{"compound": "gamma-trigermanium tetranitride", "space_group": "Fd-3m", "system": "-2% uniaxial strain along [001]", "method": "HSE06", "theoretical density [g/cc]": 6.673, "mean nearest-neighbour (NN) spacing [angstrom]": 1.904, "shortest Ge–neighbor distance in the first coordination shell [angstrom]": 1.882, "distance from Ge to its farthest first-shell neighbor [angstrom]": 1.991, "mean transverse strain ε_trans [%]": 0.624, "experiment": "unstrained Ge3N4 (γ, spinel, Fd-3m): density 6.57 g/cm³"}
{"compound": "cubic NbAlCaSrO6", "space_group": "F-43m", "method": "HSE06", "theoretical density [g/cc]": 4.972, "mean nearest-neighbour (NN) spacing [angstrom]": 2.068, "unit cell dimension a [angstrom]": 7.714, "average distance from Sr to its 12 nearest neighbors [angstrom]": 2.728, "average distance from Ca to its 12 nearest neighbors [angstrom]": 2.728}
{"compound": "monoclinic Al2PAs", "space_group": "P21/m", "method": "r2SCAN", "theoretical density [g/cc]": 2.962, "mean nearest-neighbour (NN) spacing [angstrom]": 2.369, "unit cell dimension a [angstrom]": 6.825, "unit-cell parameter b [angstrom]": 3.941, "c-axis lattice parameter [angstrom]": 7.038, "conventional unit cell angle β [deg]": 108.8}
{"compound": "KYTe2", "space_group": "R3m", "method": "r2SCAN", "theoretical density [g/cc]": 4.411, "mean nearest-neighbour (NN) spacing [angstrom]": 3.210, "unit cell dimension a [angstrom]": 4.469, "c-axis lattice parameter [angstrom]": 25.02, "mean distance d_avg of the 6 nearest atoms from the K site [angstrom]": 3.550}
{"compound": "hexagonal CdZr2", "space_group": "P63/mmc", "method": "r2SCAN", "theoretical density [g/cc]": 7.364, "mean nearest-neighbour (NN) spacing [angstrom]": 2.948, "unit cell dimension a [angstrom]": 5.024, "c-axis lattice parameter [angstrom]": 6.083, "mean distance d_avg of the 11 nearest atoms from the Cd site [angstrom]": 3.131}
{"compound": "MgCdZn3Te5", "space_group": "R3m", "method": "r2SCAN", "theoretical density [g/cc]": 5.222, "mean nearest-neighbour (NN) spacing [angstrom]": 2.692, "unit cell dimension a [angstrom]": 4.423, "c-axis lattice parameter [angstrom]": 54.65, "mean distance d_avg of the 4 nearest atoms from the Te site [angstrom]": 2.719}
{"compound": "trigonal In2V3ZrC2", "space_group": "P3m1", "method": "r2SCAN", "theoretical density [g/cc]": 7.124, "mean nearest-neighbour (NN) spacing [angstrom]": 2.294, "unit cell dimension a [angstrom]": 3.104, "c-axis lattice parameter [angstrom]": 13.91, "mean distance d_avg of the 3 nearest atoms from the Zr site [angstrom]": 2.279}
{"compound": "monoclinic TaVO5", "space_group": "C2/c", "method": "HSE06", "theoretical density [g/cc]": 5.011, "mean nearest-neighbour (NN) spacing [angstrom]": 1.760, "unit cell dimension a [angstrom]": 7.625, "unit-cell parameter b [angstrom]": 8.157, "c-axis lattice parameter [angstrom]": 7.489, "conventional unit cell angle β [deg]": 117.4}
{"compound": "hexagonal bismuthyl fluoride", "space_group": "P63mc", "method": "r2SCAN", "theoretical density [g/cc]": 9.608, "mean nearest-neighbour (NN) spacing [angstrom]": 2.275, "unit cell dimension a [angstrom]": 4.079, "c-axis lattice parameter [angstrom]": 5.851, "mean distance d_avg of the 10 nearest atoms from the O site [angstrom]": 2.623, "experiment": "BiOF (E0_1 type, P4/nmm): density 9.1 g/cm³"}
{"compound": "Rh5Al", "space_group": "P4/mmm", "method": "r2SCAN", "theoretical density [g/cc]": 11.01, "mean nearest-neighbour (NN) spacing [angstrom]": 2.618, "unit cell dimension a [angstrom]": 2.740, "c-axis lattice parameter [angstrom]": 10.88, "mean distance d_avg of the 12 nearest atoms from the Rh site [angstrom]": 2.696}
{"compound": "L12 Co3Ta", "system": "+0.75% biaxial strain in the (001) plane", "method": "r2SCAN", "theoretical density [g/cc]": 12.63, "mean nearest-neighbour (NN) spacing [angstrom]": 2.547, "shortest Co–neighbor distance in the first coordination shell [angstrom]": 2.547, "distance from Co to its farthest first-shell neighbor [angstrom]": 2.565, "relative change in the (001) interplanar spacing [%]": -0.686, "experiment": "unstrained Co3Ta (α, Cu3Au type, Pm-3m): density 12.25 g/cm³ (X-ray density, metastable phase, X-ray diffraction)"}
{"compound": "orthorhombic Ca3BaSbTe2Cl", "space_group": "Immm", "method": "HSE06", "theoretical density [g/cc]": 4.010, "mean nearest-neighbour (NN) spacing [angstrom]": 3.125, "unit cell dimension a [angstrom]": 6.304, "unit-cell parameter b [angstrom]": 6.598, "c-axis lattice parameter [angstrom]": 13.34, "average distance from Ba to its 6 nearest neighbors [angstrom]": 3.308}
{"compound": "orthorhombic AuHSe", "space_group": "Aem2", "method": "rVV10", "theoretical density [g/cc]": 7.299, "mean nearest-neighbour (NN) spacing [angstrom]": 1.830, "average distance between each Se atom and its closest neighbour [angstrom]": 1.499}
{"compound": "monoclinic Sr2Ba2AsSbBr2", "space_group": "P2/m", "method": "r2SCAN", "theoretical density [g/cc]": 4.352, "mean nearest-neighbour (NN) spacing [angstrom]": 3.264, "unit cell dimension a [angstrom]": 8.165, "unit-cell parameter b [angstrom]": 4.799, "c-axis lattice parameter [angstrom]": 8.305, "conventional unit cell angle β [deg]": 109.0}
{"compound": "trigonal Al3ZnY2", "space_group": "P3m1", "method": "r2SCAN", "theoretical density [g/cc]": 4.312, "mean nearest-neighbour (NN) spacing [angstrom]": 2.762, "unit cell dimension a [angstrom]": 4.504, "c-axis lattice parameter [angstrom]": 7.106, "mean distance d_avg of the 3 nearest atoms from the Al site [angstrom]": 2.615}
{"compound": "orthorhombic Mo5Nb", "space_group": "Cmmm", "method": "r2SCAN", "theoretical density [g/cc]": 9.922, "mean nearest-neighbour (NN) spacing [angstrom]": 2.737, "unit cell dimension a [angstrom]": 4.484, "unit-cell parameter b [angstrom]": 9.518, "c-axis lattice parameter [angstrom]": 4.491, "mean distance d_avg of the 8 nearest atoms from the Nb site [angstrom]": 2.757}
{"compound": "cubic LuSr2PO6", "space_group": "Fm-3m", "system": "started as C2/m", "method": "r2SCAN", "theoretical density [g/cc]": 6.750, "mean nearest-neighbour (NN) spacing [angstrom]": 1.976, "unit cell dimension a [angstrom]": 7.773, "minimum distance from Lu to any other atom [angstrom]": 2.160}
{"compound": "PbZrO3", "space_group": "R-3c", "method": "HSE06", "theoretical density [g/cc]": 8.172, "unit cell dimension a [angstrom]": 5.851, "mean distance d_avg of the 12 nearest atoms from the Pb site [angstrom]": 2.932, "experiment": "PbZrO3 (Pbam): density 8.3 g/cm³"}
{"compound": "cubic CdLa2Si", "space_group": "Fm-3m", "method": "r2SCAN", "theoretical density [g/cc]": 6.302, "mean nearest-neighbour (NN) spacing [angstrom]": 3.296, "unit cell dimension a [angstrom]": 7.611, "mean distance d_avg of the 8 nearest atoms from the Cd site [angstrom]": 3.296}
{"compound": "tetragonal RbClF", "space_group": "I4/mmm", "method": "HSE06", "theoretical density [g/cc]": 3.010, "mean nearest-neighbour (NN) spacing [angstrom]": 2.430, "unit cell dimension a [angstrom]": 4.020, "mean distance d_avg of the 5 nearest atoms from the Rb site [angstrom]": 2.838}
{"compound": "Li3SiF7", "space_group": "Cm", "method": "PBEsol", "theoretical density [g/cc]": 2.262, "mean nearest-neighbour (NN) spacing [angstrom]": 1.725, "unit cell dimension a [angstrom]": 8.547, "unit-cell parameter b [angstrom]": 6.389, "c-axis lattice parameter [angstrom]": 4.965, "conventional unit cell angle β [deg]": 99.85}
{"compound": "ZrCu3S4", "space_group": "P-43m", "method": "r2SCAN", "theoretical density [g/cc]": 3.993, "mean nearest-neighbour (NN) spacing [angstrom]": 2.397, "unit cell dimension a [angstrom]": 5.546, "mean distance d_avg of the 4 nearest atoms from the Zr site [angstrom]": 2.396}
{"compound": "rhombohedral LaLiS2", "space_group": "R3m", "method": "r2SCAN", "theoretical density [g/cc]": 3.505, "mean nearest-neighbour (NN) spacing [angstrom]": 2.775, "unit cell dimension a [angstrom]": 4.117, "c-axis lattice parameter [angstrom]": 20.33, "mean distance d_avg of the 6 nearest atoms from the Li site [angstrom]": 2.980}
{"compound": "orthorhombic AlInBSb3", "space_group": "Pmn21", "method": "r2SCAN", "theoretical density [g/cc]": 5.327, "mean nearest-neighbour (NN) spacing [angstrom]": 2.487, "unit cell dimension a [angstrom]": 4.206, "unit-cell parameter b [angstrom]": 12.89, "c-axis lattice parameter [angstrom]": 5.954, "average distance from the Sb site to its first coordination shell [angstrom]": 2.531}